| Formula | Space group | System | Theory | Remark | Result |
|---|---|---|---|---|---|
| adjacent Sb_B + H_ads pair in freestanding 1L h-BN | - | - | r2SCAN+rVV10 | depends on the cell's size; a lower bound, as the guest's own compounds aren't counted; not checked against measurements | formation energy when neutral (B-rich, with Sb from solid Sb and H from H2 gas) 5.06 eV; formation energy when neutral (N-rich, with Sb from solid Sb and H from H2 gas) 2.37 eV |
| elementary step CHCHCHCCH* + * → CHCHCH* + CHC* on Al-terminated NiAl(100) | - | - | harmonic transition-state theory on optB88-vdW//rev-vdW-DF2 | the same calculation in rev-vdW-DF2 missed its lab check on barriers | log10 of the forward rate coefficient in s⁻¹ at 200 °C -2.1; log10 of the forward rate coefficient in s⁻¹ at 300 °C 0.5; log10 of the forward rate coefficient in s⁻¹ at 400 °C 2.4; common logarithm of the rate constant of the back reaction in s⁻¹ per site, at 300 °C and unit coverages -1.5 |
| tantalum | Im-3m | Be interstitial migration | PBEsol on r2SCAN geometries | not checked against measurements | solution energy at the highest saddle point, relative to bulk Be 2.98 eV |
| β-Si3N4(0001) with surface densities of 6.0 nm⁻² for NH2 and 6.0 nm⁻² for NH | - | band of the symmetric N-H stretch of NH2 bonded to Hf (one mode per cell) at the reacting site before the step N-Hf(NH2)(NEtMe)2* + NH3 → N-Hf(NH2)2(NEtMe)* + HNEtMe (earlier: Hf(NEtMe)4 binds at N-H and loses NEtMe as HNEtMe, then NH3 replaces the grafted group's NEtMe with NH2, releasing HNEtMe), 1.5 nm² supercell | r2SCAN+rVV10 | not checked against measurements | IR intensity per cell with the field normal to the surface 1.1 km/mol |
| dissociation of adsorbed MoOCl3 into adsorbed MoCl3 and O on CO-precovered Mo(110) (10.7 CO per nm²) | - | 1.12 nm² surface supercell | r2SCAN+rVV10//rev-vdW-DF2 | the same calculation in rev-vdW-DF2 missed its lab check on clean surfaces' barriers; the saddle has no imaginary mode on a rigid slab; an earlier saddle may be higher; the top lies below the separated reactants or products | transition-state energy relative to the gas-phase reactant -1.48 eV; ΔETS relative to the clean surface (gas-phase reference for both) 3.71 eV |
| reaction Ru(CO)4* → Ru(CO)3* + CO* on Ru/Si-terminated CsCl-type RuSi(110) precovered with 6.2 CH3 per nm² | - | 0.97 nm² surface supercell | harmonic transition-state theory on r2SCAN+rVV10//rev-vdW-DF2 | the same calculation in rev-vdW-DF2 missed its lab check on clean surfaces' barriers; the surface itself rearranges; the layer rearranges into a higher form than its reference, and a lower one may exist; no saddle, as the path falls straight to the products; may be too fast, as any rise to the separated fragments isn't counted | common logarithm of the reaction probability per surface collision from the gas phase at 300 °C, layer blocking not included 0.0 |
| adsorbed TaCl5 on bare Ni(111) | - | associative (non-dissociative) adsorption at 1.20 nm⁻² | vdW-DF2 | the same calculation in r2SCAN+rVV10 missed its lab check | adsorption energy (negative if bound) -1.11 eV |
| amorphous In-Ga-Zn oxide (In:Ga:Zn = 3:1:1) | - | nearest metal to an H on metal at an O vacancy holding one H (charge +1) | r2SCAN ΔSCF | not checked against measurements; a learned potential made the glass | dispersion (1 s.d.) of zinc 2p core-level shifts among the 6 such sites occupied by zinc 0.24 eV |
| Gd_Hf defect at the head-to-tail 90° (011) domain wall in Pca21 Hf0.5Zr0.5O2 | - | a twin that exchanges b and c, by the operation (a,c,b), cations ordered in planes that alternate along a, charge -1, defect at (0, 0, 0) of the non-polar parent's cell, one defect per 75 Å² of wall | r2SCAN on r2SCAN+rVV10 geometries | not checked against measurements; the periodic cell distorts the wall's potential step; uncorrected for its images' field, which can attract the wall | absolute energy difference between the two domains 0.001 eV |
| SiH3N(CH3)2 on Si-terminated TaSi2(10-12) with a preadsorbed N(CH3)2 density of 3.9 × 10¹⁴ cm⁻² | - | 1.53 nm² surface supercell | optB88-vdW//rev-vdW-DF2 | the same calculation in rev-vdW-DF2 missed its lab check on clean surfaces; an adsorbed state may be short-lived; it may split as it lands | adsorption energy E_ads (negative = bound) -0.52 eV |
| W2N | I41/amd | free-standing 0.38 nm thick (101) film, 6 atomic layers, both faces W-terminated and cut 0.94 Å above the next N/W layer | PBEsol on rescaled r2SCAN geometries | - | Fermi-level DOS per atom 0.913 states/(eV atom) |
| a-In–Ga–Zn–O with cation ratio In:Ga:Zn = 2:1:1 | - | Zn atom (neighbours O at 1.94, 1.97, 2.01 and 2.17 Å; H at 1.85 Å; nearest metal Zn at 2.91 Å; 1.85 Å from the defect) at an O vacancy with one H 2.6 Å away (charge -1; as H on metal; the missing O was bonded to 1 In, 1 Ga and 2 Zn; the metals nearest to the vacant site are Ga at 1.6 Å, In at 1.7 Å, Zn at 2.2 Å, Zn at 2.3 Å and Zn at 3.6 Å) | HSE06 on r2SCAN geometries | such values missed their lab check; a learned potential made the glass; metals trap two of the electrons, and in HSE06 such forms are almost never as stable as charge +1 | ⁶⁷Zn NQCC (C_Q) 20.9 MHz; EFG asymmetry parameter η 0.81 |
| polar orthorhombic (Pca21) Hf0.5Zr0.5O2 with Sr on 3.12% of the cation sites and compensating vacancies on 1.56% of the O sites | - | (001) film, -1% biaxial strain, one Zr16Hf15SrO63 SQS, lowest-barrier unconstrained switching path found, 32 f.u. | HSE06 on r2SCAN+rVV10 geometries | not checked against measurements | ferroelectric switching energy barrier 33.7 meV per formula unit |
| N dangling bond backed by two Al and one Ga, with the N replaced by Se, near the Si3N4/polar Al0.25Ga0.75N interfaces | - | 1.0 Å inside Al0.25Ga0.75N from interface 2, Si3N4/Al0.25Ga0.75N on the (000-1) N face | HSE | one site in one model; its depth differs with its charge | total spin moment in charge state +2 0.00 μB; nearest-neighbor distance of the Se atom, to N, charge state +2 1.910 angstrom; IAO-based partial atomic charge on Se at total charge +2 0.20 e |
| La2Si2O7 (amorphous) | - | reaction Si-O + CH3OH → Si-OCH3 + H-O of one molecule with one Si-O bond, at one 1.63 Å bond picked for a low transition state and for a low product, with the attacked Si bonded to 4 O, and the leaving O to 1 Si and 2 La at angles of 100° and 130° to the bond | r2SCAN on r2SCAN+rVV10 geometries | the same calculation in r2SCAN+rVV10 missed its lab check on reaction energies; a learned potential made the glass; other bonds change too; the search is unsure in glasses with a metal; includes a lasting rearrangement of the glass | ΔE_rxn (vs. free molecule + empty glass, negative = favourable) -0.34 eV |
| Al diffusion along the coincidence interface of Ir(111) with Si-terminated 3C-SiC(111) | - | matched at 4:3 surface cells, rotated by 30°, SiC strained by 1.9% and 1.9% | GGA-PBEsol | the same calculation in r2SCAN missed its lab check; an idealized interface | energy barrier for migration along [-101] of the pair formed by Al on an Ir site and an Ir vacancy 2.89 eV; energy barrier for migration along [1-21] of the pair formed by Al on an Ir site and an Ir vacancy 2.89 eV |
| pristine (111) facet of Ir | - | ordered monolayer of the carboxylic acid C12H25NO2 (R-COOH → RCOO* + ½ H2, R = 11-aminoundecyl), 1-molecule cell, 3.93 molecules/nm² | rev-vdW-DF2 | this kind of calculation missed its lab check | coating thickness t (highest atom of the surface before coating to highest atom of the monolayer, H ignored) 13.3 angstrom |
| thermal Ru ALD (Ru(dmpd)2 + HCOOH) on Ru(10-15) | - | doses: 10 Pa for 2 s then 100 Pa for 10 s, with 5 s purges, dmpd: 2,4-dimethylpentadienyl | a mean-field microkinetic model on rev-vdW-DF2 (worse than guessing on published processes) | this model missed its lab check; every site acts as a step edge in the model; the precursor already loosens a ligand as it lands; the model has no sink for the precursor's carbon, so any that stays limits growth; the precursor may go on decomposing, so the real window may end far lower; the film may be impure | minimum temperature of the ALD window, scanned from 50 to 400 °C 225 °C |
| trimethylsilylated α-cristobalite SiO2(101) with 2.4 OSiMe3 and 2.4 OH per nm² | - | etch step (*O)Si(CH3)3 + HF(g) + MeOH(g) → (*O)SiF(CH3)2 + CH3OH(g) + CH4(g) (HF replacing CH3, with MeOH as the proton's relay), surface unit cell of 1.63 nm² | r2SCAN+rVV10 | - | ΔE_ZPE for the barrier measured from the adsorbed state -0.08 eV; zero-point contribution to the energy of the transition state above the separated reactants 0.01 eV; ZPVE correction to the pre-reaction co-adsorption energy of both molecules 0.09 eV; zero-point vibrational energy correction to the overall reaction energy, separated reactants to separated products 0.03 eV |
| clean AlAs(001)-c(4×4)β | - | reaction PH3(g) → PH2* + H* (dissociative adsorption) at the two atoms of one dimer (bare As and bare As), the dimer is the middle one of its block, 1.28 nm² cell | r2SCAN+rVV10 | other bonds change too | P–As interatomic distance for the new bond in the product structure 2.42 angstrom; H–As interatomic distance for the new bond in the product structure 1.52 angstrom |
| aminated m-HfO2(001) with 3.8 bridging NH2/nm² and 3.8 bridging OH/nm² | - | O atom (bonded to Mo; accepting an H bond from N; one of 2 alike) of intact adsorbed MoO2Cl2, at a coverage of 0.95/nm² | r2SCAN+rVV10 | the surface is metastable, as it has a lower form | bond length d(O-Mo) 1.71 angstrom; H···A distance as acceptor A in N–H···A 2.18 angstrom; vertical position with respect to the top non-H surface atom prior to adsorption 1.2 angstrom |
| Si•(Si₂Ge) dangling bond near the HfO2/SiO2/Si0.75Ge0.25(001) interface with the Si0.75Ge0.25 held to the Si in-plane lattice | - | 0.4 Å into the Si0.75Ge0.25 from interface 1, the upper (001) face of Si0.75Ge0.25 against SiO2, total charge 0, reaction: Si-H + H′2 → Si-H′ + HH′ | r²SCAN | one path at one site in one model; more than one step, with one saddle converged; the same calculation in HSE06 missed its lab check | transition-state energy ETS referenced to the isolated neutral passivated dangling bond and H2(g) 2.49 eV |
| gaseous SiCl3(NiPr2) | - | name: trichloro(diisopropylamino)silane | binary-encounter-Bethe (BEB) theory on G0W0 levels//ωB97X-D3(BJ) | not checked against measurements | electron-impact total ionization cross section (TICS) at 10 eV 0.126 Å²; electron-impact total ionization cross section (TICS) at 12 eV 0.528 Å²; electron-impact total ionization cross section (TICS) at 15 eV 3.70 Å²; electron-impact total ionization cross section (TICS) at 20 eV 11.3 Å²; electron-impact total ionization cross section (TICS) at 30 eV 22.0 Å²; electron-impact total ionization cross section (TICS) at 50 eV 30.7 Å² |
| Si2N2O on Si(001) | - | Si atom (bonded to 1 N at 1.76 Å and 3 Si at 2.35 to 2.47 Å; 1.3 Å from the defect's centre; 0.7 Å into the Si from the interface) at an O vacancy (charge 0; 0.5 Å into the amorphous Si2N2O from the interface) in a stack | PBEsol ΔSCF on HSE06 geometries | atoms' shifts narrowly missed their lab check; one small model of the interface; the frozen core made Si's shifts 12% too large in test molecules | Si 2p BE shift vs. the same atom without the defect -0.52 eV; contribution of initial-state effects to the silicon 2p XPS shift compared with the same atom without the defect -0.26 eV; ΔEB^final(Si 2p), screening term only, vs. the same atom without the defect -0.26 eV |